PBEsol predicts that the AlAsInSb(112̄0) surface [No. 156] (17.3 Å thick film) has an electron affinity of 4.27 eV. HSE06 predicts that tin replacing gallium (Sn_Ga) (site 1 of 3) in As₂Ga₅InP₄ [No. 21] (sublattice concentration 1/10) has a theoretical largest spacing between adjacent energy levels near the Fermi level of 1.258 eV and a theoretical energy gap between occupied and unoccupied states of 0.000 eV. r2SCAN predicts that germanium replacing oxygen (Ge_O) in scheelite-type lutetium orthovanadate [No. 88] (sublattice concentration 1/16) has a total magnetization of the cell of 2 μ_B. r2SCAN gives germanium replacing phosphorus (Ge_P) (site 1 of 4) in Al₂Ga₃NP₄ [No. 8] (sublattice concentration 1/12) a unit-cell edge length a of 12.41 Å, a cell length b of 3.710 Å, a unit-cell edge length c of 9.198 Å, a mean dopant-site bond length (CN = 4) of 2.423 Å and a relative change in mean atomic volume of 0.958 %. r2SCAN predicts that the (100) surface of Pt3Pd7 [C2/m] (13.7 Å film) has a density of states within about 0.2 eV of the Fermi energy of 1.862 states/eV per atom. PBEsol predicts that F₁₂Na₂OsRu [No. 5] has a formation energy of -2.10 eV/atom. SG4 gives a neutral Hg vacancy in Ba2HgSb2 [Cmc21] (30-atom cell, from the pure elements) (remark: doubtful: it includes the strain energy of another functional's geometry) a ΔE_f of 1.80 eV. rVV10 gives F₆InScSn [No. 143] an elastic stiffness constant C13 of 10.58 GPa, an elastic stiffness constant C33 of 15.69 GPa, an elastic stiffness constant C44 of 12.99 GPa and an isotropic Poisson ratio (VRH) of 0.277.